Ge(110) with a single hydrogen atom chemisorbed on each first-layer germanium atom, etch step (*Ge)(*GeH)2GeF + HF(g) + H2O(g) → (*GeH)2GeF2 + *GeH + H2O(g) (HF breaking the Ge-Ge back bond, with H2O as the proton's relay), 1.36 nm² cell / r2SCAN+rVV10 / zero-point vibrational energy (ZPVE) correction to the barrier height from the adsorbed state: -0.04 eV / ZPE correction to the transition-state energy relative to the separated reactants: 0.13 eV / zero-point contribution to the pre-reaction co-adsorption energy of the two molecules: 0.16 eV / zero-point contribution to ΔE_rxn from separated reactants to separated products: 0.00 eV
hydroxylated α-cristobalite SiO2(101) (single silanols, 4.9 OH/nm²), reaction O-GeH3* + NH3 → O-GeH2(NH2)* + H2 (co-reactant's ligand exchange; following O-H* + Ge2H6 → O-GeH3* + GeH4; the grafted Ge is bonded to one O of the surface; GeH3 = germyl), 1.63 nm² cell / r2SCAN+rVV10 / ZPE contribution to E_a (from the adsorbed state): -0.03 eV / zero-point energy correction to the transition-state energy relative to the separated reactants: 0.05 eV / change in zero-point energy upon adsorption, before any reaction: 0.08 eV / change in zero-point energy from isolated reactants to isolated products: -0.12 eV
H-terminated Si(100)-(2×1) (one H per dimer atom), etch step H2O2(g) → H2O (near the surface, with no covalent bond to it) + O (on the site's neighbour Si and the site's own Si), with the surface's Si-Si (the named bond) parted (the first reaction of H2O2 near the Si-Si back bond of (*Si)2(*SiH)Si(OH)), 1.18 nm² cell / r2SCAN+rVV10 / zero-point vibrational energy (ZPVE) correction to the barrier height from the adsorbed state: -0.07 eV / ZPE correction to the transition-state energy relative to the separated reactants: 0.00 eV / ΔE_ZPE of adsorption into the pre-reaction state: 0.07 eV / ZPE correction to ΔE_rxn (product relative to separated reactants): 0.06 eV
fluorinated monoclinic HfO2(-111), with 18.3 F per nm², ligand transfer F* + Al(CH3)3 → CH3* + AlF(CH3)2, which hands CH3 to a top Hf atom (originally bonded to 5 F and 3 O; already with 1 CH3 in place of as many F), 1.31 nm² cell / r2SCAN+rVV10 (remark: the starting surface has a lower form; the surface is metastable, as it has a lower form) / ΔE_ZPE for the barrier measured from the adsorbed state: 0.04 eV / zero-point energy correction to the transition-state energy, relative to the separated reactants: 0.08 eV / ZPE correction to E_ads before reaction: 0.04 eV
amorphous Si3N4 with 4.3 NH2 and 4.3 NH per nm², etch step (*N)3Si(NH2) + HCl(g) → (*N)3SiCl + NH3(g) (HCl replacing NH2), at the Si that starts bonded to N at 1.72, N at 1.75, N at 1.77 and N at 1.77 Å, whose 1.72 Å bond breaks, 1.16 nm² cell / r2SCAN+rVV10 (remark: one patch of a glass that a learned potential made; one site of one small amorphous model; the saddle covers only a later part of the step; the surface is metastable, as it has a lower form) / zero-point vibrational energy (ZPVE) correction to the barrier height from the adsorbed state: -0.03 eV / ZPE correction to the transition-state energy relative to the separated reactants: 0.15 eV
bare W(110), reaction NMe2* → NMe* + CH3* (ligand's decomposition on a metal; following HNMe2 → NMe2* + H), 1.13 nm² cell / r2SCAN+rVV10 / change in activation barrier due to zero-point energy: -0.12 eV / ΔZPE of reaction: -0.11 eV